Simulation summary

Task: estimate the r2SCAN meta-GGA result for a substitutional cadmium impurity at the niobium site in Nb$_{4}$N$_{3}$ [I4/mmm] (energetically preferred site among the inequivalent ones) (remark: not checked against measurements).
Answer: dissolution energy of Cd with elemental bulk Cd and Nb as reference states 3.25 eV

Q: What does TASK give for an As vacancy near the interface of pseudomorphic Al$_{0.25}$Ga$_{0.75}$As on GaAs(001) (5.0 Å from interface 1 on the Al$_{0.25}$Ga$_{0.75}$As side, at a site with 1 Al and 3 Ga nearest neighbours) (remark: one site in one model; a metastable level in HSE06; the defect moves or rebonds away from this site; includes a wider rearrangement of the stack; not converged with the cell's size; the same calculation in HSE06 missed its lab check)?
A: The E$_{t}$ − E$_{v}$ (-2/-3), GaAs is 0.75 eV.

Task: estimate the HSE06 hybrid DFT result for a substitutional beryllium impurity at the boron site in cubic boron monoarsenide (most stable configuration of each charge state) (remark: not checked against measurements).
Answer: one third of the trace of the isotropic elastic dipole tensor, Tr(P)/3, in the -1 charge state with the Fermi energy at the valence-band edge (positive if the defect expands the lattice) 4.9 eV

Q: What does G0W0@ωB97X-D3(BJ)//ωB97X-D3(BJ) give for gaseous WPhF5 (name: pentafluoro(phenyl)tungsten) (remark: not checked against measurements)?
A: The electron binding energy of occupied level 7, numbered downward from the highest with degenerate levels taken together is 14.6 eV, the electron binding energy of occupied level 8, numbered downward from the highest with degenerate levels taken together is 14.7 eV, the electron binding energy of occupied level 9, numbered downward from the highest with degenerate levels taken together is 15.1 eV, the electron binding energy of occupied level 10, numbered downward from the highest with degenerate levels taken together is 15.5 eV, the electron binding energy of occupied level 11, numbered downward from the highest with degenerate levels taken together is 15.6 eV and the electron binding energy of occupied level 12, numbered downward from the highest with degenerate levels taken together is 15.8 eV.